Computed values

crystal & symmetry & system & method & result \\
\hline
m-ZrO$_{2}$ & - & complex formed by tantalum at the zirconium position and yttrium at the zirconium position, charge +1, spin 1/2, about C1 symmetry & DD-PBE0 on HSE06 geometries & net spin on all the O atoms 1.04 electrons; net spin on all the Ta atoms 0.00 electrons; net spin on all the Y atoms -0.01 electrons; net spin on all the Zr atoms -0.04 electrons \\
α-quartz SiO2 & P3221 & S on O's site next to S on O's site, charge +1, spin 1/2, about C2 symmetry & DFT-HSE06 & net spin on all the O atoms 0.09 electrons; net spin on all the S atoms 0.88 electrons; net spin on all the Si atoms 0.03 electrons \\